Si(110) surface with all other surface sites capped by H, reaction Si2H6(g) → Si2H5* + H* (dissociative adsorption) at two top atoms that surface each other across a trough (bare Si and bare Si), 1.25 nm² surface cell | HSE06-D3(BJ)//r2SCAN+rVV10 (remark: r2SCAN+rVV10 missed its lab check on barriers; a barrierless path may exist) | activation energy from the adsorbed state: 0.10 eV | apparent barrier referenced to separated reactants: -0.32 eV | activation energy of the reverse reaction: 2.35 eV | ΔE‡_overall, largest rise from any state to a subsequent one: 0.10 eV
dried amorphous SiO2, with strained, exposed Si and 1.4 free OH per nm², reaction SiH3Cl → SiH3* + Cl*, 1.45 nm² cell | rev-vdW-DF2//r2SCAN+rVV10 (remark: r2SCAN+rVV10 missed its lab check on barriers; one patch of a glass that a learned potential made; the slab has a lower form) | activation barrier from the adsorbed state: 0.60 eV | transition-state energy referenced to the reactants at infinite separation: 0.18 eV
Si₀.₅Ge₀.₅(100) (2×1) reconstruction with one F on each atom of the dimers, etch step (*Si)2GeF2 → the surface without it + GeF2(g) (GeF2 leaving; once the site has reacted with 1 F2), 1.22 nm² cell, Ge site starting with 1.72 and 1.77 Å bonds to F and 2.39 and 2.40 Å bonds to Si | HSE06-D3(BJ)//r2SCAN+rVV10 (remark: r2SCAN+rVV10 missed its lab check on barriers; one random arrangement of the alloy) | E_a: 2.10 eV | E_a,rev (from an intermediate): 1.66 eV | overall energy barrier, desorption included (largest energy rise from any state to any later state): 2.53 eV
a-Si₃N₄ with an areal density of 4.3 per nm² for NH₂ and 4.3 per nm² for NH, reaction tBuCOOH → O2CtBu* + H* (by O-H scission, opening one of the surface's Si-N bonds; tBuCOOH = pivalic acid), 1.16 nm² supercell | ωB97M-V//r2SCAN+rVV10 (remark: r2SCAN+rVV10 missed its lab check on barriers; its edge-sharing tetrahedra may be unusually reactive; one patch of a glass that a learned potential made; the slab has a lower form) | activation barrier from the adsorbed state: 0.39 eV | transition-state energy referenced to the reactants at infinite separation: -0.63 eV